Computed values

crystal & case & method & remark & result \\
\hline
amorphous In-Ga oxide (In:Ga = 2:1) & In atom (bonded to 6 O; 2.96 Å from the defect) at interstitial H (charge +1; as a hydroxyl; nearest metals In at 2.5 Å, In at 2.5 Å, In at 2.8 Å, In at 3.0 Å and In at 3.1 Å) & HSE06 on r2SCAN geometries & such values missed their lab check, which had only other elements; a learned potential made the glass & ¹¹⁵In quadrupolar coupling constant C_Q -94 MHz \\
In-Zn-O in the amorphous phase (In:Zn at. ratio 5:1) & In atom (bonded to 5 O; 3.72 Å from the defect) at an O vacancy (charge +2; the missing O was bonded to 3 In; nearest metals In at 1.9 Å, In at 2.1 Å, In at 3.0 Å, In at 3.6 Å and In at 3.7 Å) & r2SCAN & such values missed their lab check, which had only other elements; a learned potential made the glass; includes a lasting rearrangement of the glass & ¹¹⁵In quadrupolar coupling constant C_Q 144 MHz; quadrupole asymmetry parameter η 0.80 \\
amorphous In-Ga-Zn oxide (In:Ga:Zn = 3:2:1) & In atom (neighbours O at 2.08, 2.13, 2.22, 2.26, 2.27 and 2.58 Å; nearest metal In at 3.17 Å; 2.59 Å from the defect) at interstitial H (charge +1; as a hydroxyl; nearest metals Ga at 2.4 Å, Zn at 2.4 Å, Zn at 2.6 Å, In at 2.6 Å and In at 2.7 Å) & r2SCAN & such values missed their lab check, which had only other elements; a learned potential made the glass & ¹¹⁵In quadrupolar coupling constant C_Q -230 MHz; quadrupole asymmetry parameter η 0.88 \\
amorphous In-Zn oxide (In:Zn = 2:1) & In atom (bonded to 6 O; 3.32 Å from the defect) at interstitial H (charge -1; as H on metal; nearest metals Zn at 1.7 Å, In at 1.9 Å, In at 2.7 Å, In at 3.1 Å and In at 3.2 Å) & LAK on r2SCAN geometries & such values missed their lab check, which had only other elements; a learned potential made the glass; usually not the lowest form at this charge & ¹¹⁵In quadrupolar coupling constant C_Q 247 MHz \\